Simulation summary

Q: What does GGA-PBEsol give for silicon diffusing along a symmetric Σ3 (112)[1-10] tilt boundary in FCC copper (remark: the same calculation in r2SCAN missed its lab check)?
A: The segregation energy from its most stable site in bulk Cu (negative if bound) is -0.15 eV.